tetragonal TiPd2In in P4/mmm, No. 123 by optB86b-vdW → formation energy -0.56 eV/atom
tetragonal BeCdGe2As4 in I-4, No. 82 by PET-OMAD-S (machine-learned potential) → formation energy -0.08 eV/atom
trigonal Li2InO2F in P-3m1, No. 164 by RPA@r2SCAN → formation energy -2.33 eV/atom
tetragonal MoVC in I-42d, No. 122 by r2SCAN+SOC → formation energy -0.28 eV/atom
cubic MgTiZnPt in F-43m, No. 216 by r2SCAN+SOC → formation energy -0.63 eV/atom
cubic AgTeF6 in Fm-3m, No. 225 by DFT-PBEsol → formation energy -1.75 eV/atom
tetragonal NbPt in P4/mmm, No. 123 by DFT (LDA) → formation energy -0.66 eV/atom
rhombohedral ordered TlGaSe1.5Te0.5 in R3m, No. 160 by r2SCAN+rVV10+SOC → formation energy -0.36 eV/atom
monoclinic ordered Hf2AlSi1.5Ge0.5 in Cm, No. 8 by vdW-DF-cx (remark: doubtful: it includes the strain energy of another functional's geometry) → formation energy -0.63 eV/atom
CuAl2-type Ta2Ni by BEEF-vdW → formation energy -0.21 eV/atom
orthorhombic ordered Al0.25Ga0.75P0.5As0.25Sb0.25 in Pmm2, No. 25 by PET-MAD-S 1.6+D3(BJ) (machine-learned potential) → formation energy -0.42 eV/atom
cubic Li2AgSn in Fm-3m, No. 225 by SCAN → formation energy -0.33 eV/atom
orthorhombic ZrTi2Co6Sn3 in Immm, No. 71 by r2SCAN+rVV10 (remark: doubtful: it includes the strain energy of another functional's geometry) → formation energy -0.42 eV/atom
orthorhombic YLuCo2C2 in Fmmm, No. 69 by BEEF-vdW → formation energy -0.34 eV/atom
PdPt5 in C2/m by DFT-r2SCAN → formation energy -0.02 eV/atom
orthorhombic CsSc2F7 in Cmmm, No. 65 by DFT-r2SCAN → formation energy -4.06 eV/atom
cubic Sc4PS3 in Pm-3m, No. 221 by PET-OMAD-S (machine-learned potential) → formation energy -1.95 eV/atom
SrHSBr in P63mc by DFT-PBEsol (remark: doubtful: it relaxed to a cell whose proportions differ from the given one's by over 8%) → formation energy -1.45 eV/atom
orthorhombic Cs4BiAsSb4 in Fmm2, No. 42 by DFT-PBEsol → formation energy -0.35 eV/atom
tetragonal Ti4NiAl in I422, No. 97 by r2SCAN+rVV10 → formation energy -0.18 eV/atom
monoclinic In3Al2SbTe6 in C2/m, No. 12 by SCAN+rVV10 (remark: doubtful: it includes the strain energy of another functional's geometry) → formation energy -0.25 eV/atom
PdSnS4 in C2/m by RPA@r2SCAN → formation energy -0.46 eV/atom
tetragonal Zr3ScAu4 in I4mm, No. 107 by rev-vdW-DF2 (remark: doubtful: it includes the strain energy of another functional's geometry) → formation energy -0.60 eV/atom
B19 AuCd by PET-MAD-S 1.6 (machine-learned potential) → formation energy -0.21 eV/atom [experiment: AuCd (phase not stated): formation enthalpy = -9.28 kcal/mol (298.15 K)]
tetragonal MnSnN2 in I-42d, No. 122 by DFT-r2SCAN (remark: not the ground state; doubtful: two programs disagree under PBEsol) → formation energy -0.13 eV/atom
HfN in P-62m by RPA@PBEsol (remark: doubtful: it includes the strain energy of another functional's geometry) → formation energy -1.46 eV/atom [experiment: HfN (B1, Fm-3m): formation enthalpy = -88.2 kcal/mol, or -1.91 eV/atom (298 K)]
orthorhombic Sr2Y2AgAuSe6 in Amm2, No. 38 by r2SCAN+SOC → formation energy -1.72 eV/atom
monoclinic Na2CaCl4 in C2/m, No. 12 by r2SCAN+D3(BJ) → formation energy -2.40 eV/atom
orthorhombic CsAg2F3 in Immm, No. 71 by DFT (LDA) → formation energy -1.61 eV/atom
monoclinic LiCa2La3Co3Cu3 in C2, No. 5 by DFT-r2SCAN → formation energy 0.10 eV/atom
orthorhombic Ti2Ir3RhSn2 in C222, No. 21 by PET-MAD-S 1.6 (machine-learned potential) → formation energy -0.69 eV/atom
La6Sb3Se2S in C2/m by MACE-MPA-0 (machine-learned potential) → formation energy -1.64 eV/atom